First-principles data

monoclinic Cd2Hg3STe4 in Cm, No. 8 by HISS => calculated maximum bandgap in the neighbourhood of the Fermi energy 0.541 eV, calculated gap between the highest occupied and lowest unoccupied levels 0.541 eV
scheelite-type SrMoO4 by HSE06 => calculated maximum bandgap in the neighbourhood of the Fermi energy 5.257 eV, calculated gap between the highest occupied and lowest unoccupied levels 5.257 eV
tetragonal KNaLaNbO5 in P4/nmm, No. 129 by CAM-B3LYP => calculated maximum bandgap in the neighbourhood of the Fermi energy 8.175 eV, calculated gap between the highest occupied and lowest unoccupied levels 8.175 eV
monoclinic ZrNbNO3 in P21, No. 4, hafnium replacing zirconium, 1 in every 4 substituted by ωB97X => calculated maximum bandgap in the neighbourhood of the Fermi energy 8.686 eV, calculated gap between the highest occupied and lowest unoccupied levels 8.686 eV